According to r2SCAN+rVV10, MgGe<sub>2</sub>Se<sub>5</sub> (P222<sub>1</sub>, orthorhombic) has a formation enthalpy of -0.58 eV per atom.
According to r2SCAN meta-GGA, the (001) facet of Al<sub>2</sub>CuO<sub>4</sub> (I4<sub>1</sub>/amd, tetragonal) (remark: may be polar) has a surface energy γ of 1.46 J m-2.
According to r2SCAN+rVV10, Cd6TeSe5 (P3m1) has a mass density of 5.64 g/cm3, an E<sub>compound</sub> − E<sub>competing</sub> phases of 10 meV per atom and a cohesive energy (E<sub>coh</sub>) of 2.68 eV per atom.
At the r2SCAN meta-GGA level, GeNbO (C2, monoclinic) (remark: the magnetic order is undecided) shows a maximum magnetic moment on an individual atom of 0.14 Bohr magnetons, a J<sub>s</sub> of 0.02 T and an abs(P(E<sub>F</sub>)) of 1 %.
According to r2SCAN+U, Mg<sub>2</sub>FeV<sub>4</sub>O<sub>20</sub>P<sub>4</sub>H<sub>2</sub> (P-1, triclinic) has a mass density of 3.53 g/cm3 and an E<sub>compound</sub> − E<sub>competing</sub> phases of 5 meV per atom.
At the a photovoltaic cell's simulation (drift-diffusion from r2SCAN and HSE06, with an input set by hand) level, Cu<sub>3</sub>K<sub>3</sub>P<sub>2</sub> (R-3m, rhombohedral) (light: 638, lifetime: 1, gap: HSE06, bands: semilocal, shift: -0.3) (remark: with an input set by hand) shows a η<sub>PV</sub> (638 nm laser illumination) of 49.4 %, an open-circuit voltage (V<sub>OC</sub>) at a laser wavelength of 638 nm of 1.28 V, a J<sub>sc</sub>/P<sub>in</sub> (638 nm laser) of 487 mA/W and a FF under 638 nm laser irradiation of 79 %.
According to r2SCAN+U, OsCrNi<sub>2</sub>O<sub>6</sub> (R-3, rhombohedral) has a net spin moment of 0.40 μ_B/atom.
At the r2SCAN meta-GGA level, In<sub>4</sub>YN<sub>5</sub> (Pmn2<sub>1</sub>, orthorhombic) shows a net spin moment of 0.00 μ_B/atom.
According to r2SCAN meta-GGA, Al<sub>2</sub>Co (I4/mmm, tetragonal) has a net spin moment of 0.00 μ_B/atom.
According to DFT (PBEsol), LuFeC2 (Amm2) has a net spin moment of 0.23 μ_B/atom.
According to r2SCAN+rVV10, the (11-1) facet of Ag<sub>4</sub>SeS (P2<sub>1</sub>, monoclinic) has a surface energy γ of 0.54 J m-2.
At the a learned potential (on structures that it relaxed and DFT didn't) level, SrCsI<sub>3</sub> (Cmcm, orthorhombic) (ion: I, by: vacancy, directions: 1) shows an activation energy for iodine migration by the vacancy mechanism along the most favourable path, from a machine-learned interatomic potential of 0.43 eV.
According to r2SCAN+U, TaTiSr<sub>2</sub>O<sub>6</sub> (P2<sub>1</sub>/c, monoclinic) has a net spin moment of 0.00 μ_B/atom.
According to r2SCAN meta-GGA, Al<sub>6</sub>Mn<sub>2</sub>Cr<sub>6</sub>ZrY<sub>3</sub>C<sub>6</sub> (Cm, monoclinic) has a maximum magnetic moment on an individual atom of 2.50 Bohr magnetons, a J<sub>s</sub> of 0.07 T, an abs(P(E<sub>F</sub>)) of 0.00 % and an energy change from FM to the most stable non-FM ordering of -38 meV per magnetic atom.
According to r2SCAN+rVV10 fit to orders, Monte Carlo, Cr<sub>2</sub>Te<sub>2</sub>S (Pbcn, orthorhombic) has a Curie temperature from exchange parameters fitted to energies of magnetic configurations of 322 K.
At the r2SCAN meta-GGA level, Pd<sub>2</sub>IrRe<sub>2</sub>Cr (Ima2, orthorhombic) shows a formation enthalpy of -0.02 eV per atom.